Formula & Space group & Case & Theory & Remark & Result \\
\hline
CuAu-ordered CuInS$_2$ & P-4m2 & - & r2SCAN meta-GGA & - & Frohlich parameter (hole) 0.52; Fröhlich α for electrons 0.17 \\
MnZr$_2$TaO$_8$ & C2/m & at 600 K & r2SCAN+U & - & frequency below which phonons contribute 50% of κ$_L$ 79 cm⁻¹; frequency below which phonons contribute 90% of κ$_L$ 284 cm⁻¹ \\
K2CuBr3 & Pnma & - & r2SCAN and r2SCAN+rVV10 & - & static k value 5.6 \\
Sr2GdO4 & Pbam & - & r2SCAN meta-GGA & may be too low, without LO-TO splitting & highest lattice vibrational frequency 490 cm⁻¹ \\
FeOF & Pmn2$_1$ & - & r2SCAN+U & - & constant-volume specific heat (Cv, 298 K) 0.654 J/(g K) \\
CaBi$_2$S$_4$ & Pnma & - & r2SCAN+rVV10 & - & calcium phonon band centre 155 cm⁻¹; bismuth phonon band centre 78 cm⁻¹; sulfur phonon band centre 201 cm⁻¹ \\
ZrTi2Ni4Sb4 & I-42m & - & r2SCAN + SOC & The undoped crystal's own electrons and holes change the coefficient by 10 μV/K or more up to 10¹⁸ per cm³ at 600 K and up to 10¹⁹ at 900 K, and the second set's often at heavier doping and lower temperature too. Those values, of which some even have their sign reversed, hang on the gap, and on giving electrons and holes the same relaxation time. HSE06 gives these bands a gap of 0.92 eV & S$_{undoped}$(600 K) -120 uV/K; S$_{undoped}$(900 K) -146 uV/K \\
Na4HgP2 & R-3m & - & r2SCAN+rVV10 & - & vibrational Helmholtz energy A$_{vib}$ at 50 K 28 meV per atom; vibrational Helmholtz energy A$_{vib}$ at 100 K 24 meV per atom; vibrational Helmholtz energy A$_{vib}$ at 200 K 2 meV per atom; vibrational Helmholtz energy A$_{vib}$ at 298 K -31 meV per atom; vibrational Helmholtz energy A$_{vib}$ at 600 K -174 meV per atom; vibrational Helmholtz energy A$_{vib}$ at 1000 K -423 meV per atom \\
Ba$_2$CoF$_6$ & I4/mmm & - & r2SCAN+U and HSE06 & - & ion-clamped dielectric constant 2.46; ionic dielectric constant 11.4; n 1.57; birefringence 0.011; sub-bandgap reflectance 0.049; optical polarizability 10.6 Å³ per formula unit \\
BeSiAsP & I2$_1$2$_1$2$_1$ & - & r2SCAN meta-GGA & - & NLO coefficient d$_{powder}$ 20.2 pm/V; largest nonlinear optical coefficient d with fundamental and second harmonic polarised in the same direction 27.6 pm/V; Miller's delta 0.037 pm/V \\
Ca$_4$CeN$_4$ & C2/m & at 300 K & r2SCAN meta-GGA & - & cubic anharmonic force as a percentage of the harmonic force at classical thermal displacements 15; 4ph percentage of the scattering rate of heat-carrying modes 6; percentage of lattice thermal conductivity from wave-like tunnelling 8 \\
Zr$_6$O$_{11}$ & Pmm2 & - & r2SCAN meta-GGA & - & NLO coefficient d$_{powder}$ 20.8 pm/V; largest nonlinear optical coefficient d with fundamental and second harmonic polarised in the same direction 29.3 pm/V; Miller's delta 0.117 pm/V \\
K$_2$LiCdCl$_5$ & Cmc2$_1$ & - & r2SCAN+rVV10 & - & rms displacement of Cd along the a axis at 298 K 0.124 Å; u$_{rms}$(Cd) along b at 298 K 0.141 Å; rms vibrational amplitude of cadmium in the c direction at 298 K 0.157 Å; rms displacement of Cl along the a axis at 298 K 0.143 Å; u$_{rms}$(Cl) along b at 298 K 0.148 Å; rms vibrational amplitude of chlorine in the c direction at 298 K 0.161 Å \\
HfRh & Pm-3m & - & r2SCAN meta-GGA & without LO-TO splitting & highest optical phonon frequency at Γ 143 cm⁻¹ \\
Ba$_3$LaInSe$_6$ & R-3c & at 300 K & r2SCAN+rVV10 & - & lattice component of thermal conductivity (κ$_l$) 1.3 W/mK; isotopically pure lattice thermal conductivity 1.3 W/mK; κ$_{ph}$ with boundary scattering for 100 nm grains 1.0 W/mK; lattice thermal diffusivity (D$_{lat}$) 0.97 mm²/s; isochoric heat capacity per unit volume 1.32 MJ/(m³ K); heat-capacity-weighted anharmonic linewidth (% of frequency) 2.2 \\
Ba$_3$InRhO$_6$ & R-3c & at 300 K & r2SCAN meta-GGA & - & a-axis κ$_{ph}$ within one 100 nm crystallite 3.0 W/mK; intragrain lattice thermal conductivity along b for a grain size of 100 nm 3.0 W/mK; c-axis lattice thermal conductivity of a single 100 nm grain 6.1 W/mK \\